## amorphous InGaZnO4 (cooled at 3 K/ps), O atom (bonded to 1 In, 1 Ga and 1 Zn; to 2 In, 1 Ga and 1 Zn without the defect; 2.02 Å from the defect) at an O vacancy (charge +2; the missing O was bonded to 2 In, 1 Ga and 1 Zn; nearest metals In at 2.0 Å, Zn at 2.1 Å, Ga at 2.3 Å, In at 2.8 Å and In at 2.8 Å)
HSE06 on r2SCAN geometries results
remark: such values missed their lab check; a learned potential made the glass; includes a lasting rearrangement of the glass
¹⁷O quadrupolar coupling constant C_Q: -2.60 MHz